| Compound | Symmetry | Method | Mixing enthalpy with respect to R-3 NaNbO3 and R-3 LiNbO3 [meV atom⁻¹] |
|---|---|---|---|
| NaLiNb2O6 | R3 | MACE-MPA-0 (machine-learned potential) | 6.894 |